{"compound": "LiLuNiSi", "space_group": "F-43m", "method": "r²SCAN", "bulk modulus [GPa]": 110}
{"compound": "Ne", "space_group": "Im-3m", "experiment": "Ne (solid, Fm-3m): electron mass 0.5 m_e (from Wannier series of methyl iodide impurity, impurity absorption spectra)", "method": "LDA", "average electron effective mass [m_0]": 0.72}
{"compound": "BiAu4Hf4Sb3", "space_group": "Fmm2", "method": "r²SCAN+D3(BJ)", "D(E) averaged from about 0.4 eV below to about 0.4 eV above EF [states/eV per atom]": 0.446}
{"compound": "Ta5S8", "space_group": "C2/m", "system": "at p = 3 GPa", "method": "r²SCAN+D3(BJ)", "maximum distance from S to its first-shell neighbors [Å]": 2.521, "relative volume change [%]": -3.440}
{"compound": "ScSr4Ba", "space_group": "Amm2", "method": "HSE06", "calculated energy band gap [eV]": 0.00}
{"compound": "Ti3Hf2CN4", "space_group": "I4mm", "method": "optB86b-vdW", "D(E) averaged from about 0.2 eV below to about 0.2 eV above EF [states/eV per atom]": 0.376}
{"compound": "Ni2CaSb2", "space_group": "C2/m", "method": "WC", "D(E) averaged from about 0.2 eV below to about 0.2 eV above EF [states/eV per atom]": 0.483}
{"compound": "D03-ordered AlFe3", "system": "uniaxially strained by +1.5% along [110], zero transverse strain", "experiment": "unstrained AlFe3 (Fm-3m): saturation moment per atom 1.3 μB", "method": "r²SCAN", "net spin moment [Bohr magnetons per atom]": 1.89}